## BiIn2Pt4SbTi4 (space group I-4), +1.5% [110] uniaxial strain
GGA-PBEsol results
remark: doubtful
total (electronic + ionic) dielectric constant: 28

## Ag4GeSe6Si (space group Cm)
HISS results
calculated bandgap energy: 0.6 eV

## Cu2Hf3Pt (space group P4/mmm)
TM results
remark: doubtful: the cell isn't fully relaxed
heat of formation: -0.4 eV/atom

## PdIn2F6 (space group Fm-3m)
SevenNet-l3i5 (machine-learned potential) results
lowest zone-centre optic mode frequency (negative when imaginary): -127.1 cm⁻¹

## CaPb4Te5 (space group I4/mmm)
PET-OMat-S (machine-learned potential) results
B0: 38 GPa

## AlCo2La (space group R-3m), with the lattice vectors of LaPd2Al
PET-OMat-S (machine-learned potential) results
lowest zone-centre optic mode frequency (negative when imaginary): 73.02 cm⁻¹

## Se4SnTe4W3 (space group Pmm2), with the lattice vectors of W3VSe4Te4
rVV10 results
DOS within ~0.4 eV of EF: 0.422 states/eV per atom

## MoV2 (space group P-3m1)
HISS+SOC results
calculated bandgap energy: 0.0 eV